Computed values

compound & symmetry & functional & result \\
\hline
MgNbNi$_{2}$ & Fm$\bar{3}$m & AM05 & atomic volume 13.8 Å³ per atom \\
Mn3CoRuGe3 & P6322 & MACE-MPA-0 (machine-learned potential) & formation enthalpy -0.15 eV per atom \\